DFT results

amorphous InGaZnO4, In atom (bonded to 6 O; 2.60 Å from the defect) at interstitial H (charge +1; as a hydroxyl; nearest metals Zn at 2.3 Å, Zn at 2.3 Å, Zn at 2.5 Å, In at 2.6 Å and Ga at 2.9 Å)
functional: HSE06 on r2SCAN geometries
remark: such values missed their lab check, which had only other elements; a learned potential made the glass
¹¹⁵In nuclear quadrupole coupling constant (C_Q): 246 MHz